When InCu (P63/mmc) (at 5 GPa) is calculated with AM05, the mean atomic volume is 17.4 Å³/atom.